Within r²SCAN, a neutral Te vacancy (next to 3 Cd and 3 Pb) in Pb2CdTe3 (P-3m1) (24-atom cell) (remark: doubtful: the cell may not be fully relaxed) is found to have an average outward movement of the atoms coordinating the defect site of 0.029 Å and a greatest distance moved by any host atom of 0.303 Å.
Within r2SCAN+rVV10, the point defect Pt_Se^× (site 7 of 9) in Pt5Se9Te (P1) (30-atom simulation cell) is found to have an average outward movement of the atoms coordinating the defect site of -0.049 Å and a greatest distance moved by any host atom of 0.156 Å.